According to r²SCAN, MgGeP2 in I-42d (+1.6% uniaxial strain along [001]) has an E_strain of 0.811 meV/atom and a stress along the uniaxial loading direction (positive for tension) of 0.755 GPa.

At the WC level, wurtzite GaN in P63mc (+2% biaxial strain in the (10-10) plane) shows an E_strain of 10.84 meV/atom and an average in-plane normal stress (+ tensile, − compressive) of 7.207 GPa.

At the GGA-PBEsol level, delafossite AgInO2 in R-3m (+2.4% uniaxial strain along [1-100]) shows an E_strain of 3.350 meV/atom and a stress along the uniaxial loading direction (positive for tension) of 3.056 GPa.

According to PET-MAD-S 1.6 (machine-learned potential), Ac2Lu2Te5S in Cm (-2.4% biaxial strain in the (010) plane, other dimensions held) has an E_strain of 14.50 meV/atom and an average in-plane normal stress (+ tensile, − compressive) of -3.082 GPa.

According to DFT-LDA, Ga₂Te₅ in I4/m, tetragonal (+3.6% shear strain between [001] and [110]) has an E_strain of 2.274 meV/atom and a shearing stress (τ) of 0.680 GPa.

At the r²SCAN level, wurtzite BP (+2.25% biaxial strain in the (11-20) plane, other dimensions held) shows an E_strain of 16.60 meV/atom and an average in-plane normal stress (+ tensile, − compressive) of 9.654 GPa.

According to DFT-LDA, B19 TiAu in Pmma (-2% biaxial strain in the (100) plane) (remark: doubtful) has an E_strain of 13.30 meV/atom and an average in-plane normal stress (+ tensile, − compressive) of -6.682 GPa.

According to BEEF-vdW, AuAgCs₂Te₂ in P-6m2, hexagonal (+1% uniaxial strain along [0001], other dimensions held) has an E_strain of 0.294 meV/atom and a stress along the uniaxial loading direction (positive for tension) of 0.271 GPa.

At the MACE-MPA-0 (machine-learned potential) level, LiZrSe2 in P-3m1 (-0.75% uniaxial strain along [0001]) shows an E_strain of 0.340 meV/atom and a stress along the uniaxial loading direction (positive for tension) of -0.712 GPa.

At the PET-OMat-S (machine-learned potential) level, rock-salt TaC in Fm-3m (-1% biaxial strain in the (110) plane) shows an E_strain of 4.245 meV/atom and an average in-plane normal stress (+ tensile, − compressive) of -6.208 GPa.

According to PBEsol+D3(BJ), ordered MgS₀.₂₅Te₀.₇₅ in Cm, monoclinic (+1% biaxial strain in the (001) plane) has an E_strain of 0.747 meV/atom and an average in-plane normal stress (+ tensile, − compressive) of 0.417 GPa.

At the GGA-PBEsol level, HfBa₂S₄ in I4/mmm, tetragonal (-1.5% biaxial strain in the (001) plane) shows an E_strain of 5.673 meV/atom and an average in-plane normal stress (+ tensile, − compressive) of -2.361 GPa.

According to PET-OMat-S (machine-learned potential), ordered Sn₀.₂₅Si₀.₇₅ in Pmmn, orthorhombic (-1.5% uniaxial strain along [010]) has an E_strain of 2.158 meV/atom and a stress along the uniaxial loading direction (positive for tension) of -1.874 GPa.

According to SevenNet-0 (machine-learned potential), PbSnGe₃Si₃ in Pm, monoclinic (+1.6% biaxial strain in the (001) plane, other dimensions held) has an E_strain of 4.831 meV/atom and an average in-plane normal stress (+ tensile, − compressive) of 1.783 GPa.

According to r²SCAN, SnCuY₃S₇ in P6₃, hexagonal (+1% biaxial strain in the (0001) plane) has an E_strain of 1.280 meV/atom and an average in-plane normal stress (+ tensile, − compressive) of 0.958 GPa.

At the r2SCAN+rVV10 level, Zn₂Cd₂CaTe₅ in R3m, rhombohedral (-0.75% uniaxial strain along [0001]) shows an E_strain of 0.350 meV/atom and a stress along the uniaxial loading direction (positive for tension) of -0.446 GPa.